Task: estimate the harmonic transition-state theory on optB88-vdW//rev-vdW-DF2 result for the AlH(CH3)2Br* + TiBr3* ⟶ Ti(CH3)Br3* + AlH(CH3)Br* step at the Al-terminated γ-TiAl (110) slab (remark: the same calculation in rev-vdW-DF2 missed its lab check on barriers; the path may rise further; the barrier may be far too high, as the path may not begin at the reactant's lowest pose; only an estimate, as no saddle converged).
Answer: log10 of the reverse rate constant in s⁻¹ at 300 °C, per site at unit coverages 5.4

Task: estimate the harmonic transition-state theory on RPBE//rev-vdW-DF2 result for the reaction Si(CH3)3(N(C(CH3)(NCH3))(CH3))* → Si(CH3)2(N(C(CH3)(NCH3))(CH3))* + CH3* on Ir(111).
Answer: log10 of the reverse rate constant in s⁻¹ at 300 °C, per site at unit coverages -8.5 and reactive sticking coefficient at 300 °C (log10) -25.0

Task: estimate the harmonic transition-state theory on rev-vdW-DF2 result for the dissociation of adsorbed Mo(CH3C(CH2)(CH3)N)((CH3)3CN) into Mo((CH3)3CN)* and CH3C(CH2)(CH3)N* on Mo(110) (remark: this method missed its lab check on barriers; a bond is so stretched that an adsorbate may be little more than its pieces; a ligand is bound by another atom than usual; the saddle has no imaginary mode on a rigid slab; the barrier may be too low, as DFT didn't follow the whole path).
Answer: log10 of the reverse rate constant in s⁻¹ at 300 °C, per site at unit coverages 6.1

Task: estimate the harmonic transition-state theory on r²SCAN+rVV10//rev-vdW-DF2 result for the Ru(0001) surface reaction step Al(CH3)3(s) + RuOF4(s) → Al(CH3)3F(s) + RuOF3(s), with (s) denoting an adsorbed surface species (remark: the same calculation in rev-vdW-DF2 missed its lab check on barriers; a bond is so stretched that an adsorbate may be little more than its pieces; a pose with a barely broken bond is lower; only an estimate, as no saddle converged).
Answer: log10 of the reverse rate constant in s⁻¹ at 300 °C, per site at unit coverages -3.4

Q: What does harmonic transition-state theory on optB88-vdW//rev-vdW-DF2 give for the elementary step CHNH2* + * → NH2* + CH* on Si-terminated TaSi2(10-12) (remark: the same calculation in rev-vdW-DF2 missed its lab check on barriers)?
A: The log10 of the reverse rate constant in s⁻¹ at 300 °C, per site at unit coverages is -6.6.

Q: What does harmonic transition-state theory on optB88-vdW//rev-vdW-DF2 give for the reaction Ru(cyclo[C(CHCH3)CHCHCHCH])* → Ru* + cyclo[C(CHCH3)CHCHCHCH]* on Al-terminated RuAl(100) precovered with 7.4 Al per nm² (1.07 nm² cell) (remark: the same calculation in rev-vdW-DF2 missed its lab check on clean surfaces' barriers; an adsorbed state may be short-lived; a lower path, on which other bonds change too, may exist; only an estimate, as no saddle converged)?
A: The log10 of the reverse rate constant in s⁻¹ at 300 °C, per site at unit coverages is 4.5.

Task: estimate the harmonic transition-state theory on rev-vdW-DF2 result for the reaction HI* + O* → OH* + I* on Si-terminated hexagonal MoSi2(10-11) (remark: this method missed its lab check on barriers; the surface itself rearranges).
Answer: log10 of the reverse rate constant in s⁻¹ at 300 °C, per site at unit coverages 1.6

Task: estimate the harmonic transition-state theory on optB88-vdW//rev-vdW-DF2 result for the reaction AlH(CH3)Cl* → Al(CH3)Cl* + H* on Al/Co-terminated CoAl(110) (remark: the same calculation in rev-vdW-DF2 missed its lab check on barriers).
Answer: log10 of the reverse rate constant in s⁻¹ at 300 °C, per site at unit coverages 11.6 and reactive sticking coefficient at 300 °C (log10) 0.0

Task: estimate the harmonic transition-state theory on rev-vdW-DF2 result for Mo(HF)NF3* → MoNF3* + HF* on the Mo/N-terminated β-Mo2N(001) surface (remark: this method missed its lab check on barriers; a lower minimum than the products' lies just after the saddle).
Answer: log10 of the reverse rate constant in s⁻¹ at 300 °C, per site at unit coverages 9.8

Task: estimate the harmonic transition-state theory on RPBE//rev-vdW-DF2 result for the reaction Ti(CH3CH(CH3)O)2* + H* → Ti(CH3CH(CH3)O)* + CH3CH(CH3)OH* on Si-terminated C49-TiSi2(021) (axes a < c < b) (remark: only an estimate, as no saddle converged).
Answer: log10 of the reverse rate constant in s⁻¹ at 300 °C, per site at unit coverages 7.9

Task: estimate the harmonic transition-state theory on r²SCAN+rVV10//rev-vdW-DF2 result for the reaction SiI2OC(CH3)(CHC(CH3)(O))* → SiIOC(CH3)(CHC(CH3)(O))* + I* on Co/Si-terminated CoSi(100) (remark: the same calculation in rev-vdW-DF2 missed its lab check on barriers; close to its periodic image, so may depend on the cell's size; only an estimate, as no saddle converged; the slab's lower magnetic state isn't used).
Answer: log10 of the reverse rate constant in s⁻¹ at 300 °C, per site at unit coverages 7.0

Q: What does harmonic transition-state theory on rev-vdW-DF2 give for the reaction of adsorbed PtCl2(CO)2 with adsorbed SiI3 to give adsorbed PtCl(CO)2 and SiClI3 on silicon-terminated PtSi(011) (lattice constants b < a < c) (remark: this method missed its lab check on barriers; a bond is so stretched that an adsorbate may be little more than its pieces; a pose with a barely broken bond is lower; the path may rise further; only an estimate, as no saddle converged)?
A: The log10 of the reverse rate constant in s⁻¹ at 300 °C, per site at unit coverages is 13.1.

Task: estimate the harmonic transition-state theory on r²SCAN+rVV10//rev-vdW-DF2 result for the elementary step NH3* + * → NH2* + H* on Al3Ta(110) with Al termination (remark: the same calculation in rev-vdW-DF2 missed its lab check on barriers; a lower minimum than the products' lies just after the saddle).
Answer: log10 of the reverse rate constant in s⁻¹ at 300 °C, per site at unit coverages 0.8

Task: estimate the harmonic transition-state theory on r²SCAN+rVV10//rev-vdW-DF2 result for the reaction H2* → 2 H* on Al/Rh-terminated RhAl(110) (remark: the same calculation in rev-vdW-DF2 missed its lab check on barriers; it probably has a faster way to split).
Answer: log10 of the reverse rate constant in s⁻¹ at 300 °C, per site at unit coverages 8.8 and reactive sticking coefficient at 300 °C (log10) 0.0

Task: estimate the harmonic transition-state theory on RPBE//rev-vdW-DF2 result for the reaction NH3* + Cl* → NH2* + HCl* on Rh(111) precovered with 4.0 Cl per nm² (A = 1.01 nm²) (remark: an adsorbed state may be short-lived; only an estimate, as no saddle converged).
Answer: log10 of the reverse rate constant in s⁻¹ at 300 °C, per site at unit coverages 10.5

Task: estimate the harmonic transition-state theory on rev-vdW-DF2 result for SiHI2(ads) → SiI2(ads) + H(ads) on NiSi(010) (Ni/Si termination, b < a < c) (remark: this method missed its lab check on barriers; the barrier may be far too high, as the path may not begin at the reactant's lowest pose).
Answer: log10 of the reverse rate constant in s⁻¹ at 300 °C, per site at unit coverages 3.9